Crystal; Space group; System; Method; Remark; Result
RuAl intermetallic; Pm-3m; randomly distributed Ga_Al substitutional defects, defect-to-lattice-site ratio 6.1:100, corresponding to 12% of the aluminum positions; LDA on PBEsol geometries; -; DOS at EF 0.77 states/(eV atom)
3C-SiC; F-43m; Au atom occupying a Si lattice site (AuSi), 3C polytype, charge -1, spin 1, about C3v symmetry, nucleus: Si with 4 C at 1.83 to 1.89 Å, 3.16 Å from the atom with the most spin, mean of 3 alike; HSE06; the ground state is unsure; "N↑ − N↓ in the atom's Voronoi cell 0.002 electrons; s-orbital spin population in the atom's PAW sphere -0.002 electrons; p contribution to the site's PAW-sphere spin magnetisation -0.004 electrons; d-orbital spin population in the atom's PAW sphere 0.006 electrons"
amorphous indium zinc oxide with an atomic In:Zn ratio of 1:5; -; "Zn atom (bonded to 3 O and 1 H; to 4 O without the defect; 1.93 Å from the defect) at interstitial H (charge -1; as H on metal; nearest metals Zn at 1.7 Å, Zn at 1.7 Å, Zn at 1.9 Å, Zn at 3.1 Å and Zn at 3.2 Å)"; r2SCAN; "not checked against measurements; a learned potential made the glass; usually not the lowest form at this charge; without the cell's charged background, about 0.2 eV higher per unit of positive charge; with the core hole its sign may differ"; "ΔEB(Zn 1s, initial state) with respect to the pristine-film Zn average 0.76 eV; Zn 1s binding energy shift in the initial-state approximation, relative to the same atom without the defect 0.81 eV"
C; Fd-3m; Zr substitutional (ZrC), charge +1, spin 1/2, about Cs symmetry, nucleus: C with 4 C at 1.51 to 1.54 Å, 3.61 Å from the atom with the most spin, mean of 2 alike; HSE06; -; "isotropic ¹³C hyperfine coupling constant 7.35 MHz; dipolar ¹³C hyperfine coupling constant T (A∥ = a_iso + 2T) 1.41 MHz; N↑ − N↓ in the atom's Voronoi cell 0.010 electrons; s-orbital spin population in the atom's PAW sphere 0.001 electrons; p contribution to the site's PAW-sphere spin magnetisation 0.006 electrons"
aluminum arsenide AlAs; F-43m; Mn on Al's site at the As core of the perfect 60° dislocation, Burgers vector 1/2⟨110⟩, line along ⟨110⟩, glide plane (111), core structure: glide set, with a 5/7 ring and a single period, one defect per 16.1 Å of line; r2SCAN; this method missed its lab check in Si; segregation energy to the dislocation for charge state 0, sign chosen so that positive means attraction 0.91 eV
β-Si3N4(0001) with a mixed termination of 6.0 OH nm⁻² and 6.0 NH nm⁻²; -; "etch step (*N)SiF3 + HF(g) + NH3(g) → *NH + NH3(g) + SiF4(g) (HF breaking the last Si-N back bond, with NH3 as the proton's relay; once the site has reacted with 2 HF), cell area 1.50 nm²"; r2SCAN+rVV10; "a proton is already shared or passed in the adsorbed state; the adsorbed state has already changed a bond; the surface is metastable, as it has a lower form"; "ΔZPE‡ (relative to the adsorbed state) -0.10 eV; zero-point vibrational energy (ZPVE) correction to the coadsorption energy of the two unreacted molecules 0.22 eV"
gas-phase dissociation IrCp(CO)(thf)⁺ → IrCp(thf) + CO⁺; -; thf: tetrahydrofuran; ωB97M-V//ωB97X-D3(BJ); "not checked against measurements; a ground state's spin is unsure"; dissociation energy D_0 11.10 eV
CO on the clean rutile GeO2(110) surface; -; 0.93 intact molecules per nm²; r2SCAN+rVV10; -; "deformation energy of the surface 0.15 eV; adsorbate contribution to the deformation energy 0.00 eV; interaction energy between the deformed adsorbate and the deformed surface -0.78 eV; nonlocal dispersion contribution to the adsorption energy -0.16 eV; ΔZPE of adsorption 0.06 eV; maximum harmonic frequency of the adsorbate 2260 cm-1"